Simulation summary

Formula & Space group & System & Functional & Result \\
\hline
B20 PtAl & P213 & at 6 GPa & EAM (force field) & average volume per atom 14.8 Å^3/atom \\
GaCuS$_2$ & R$\bar{3}$m & - & PBEsol & formation energy -0.39 eV/atom \\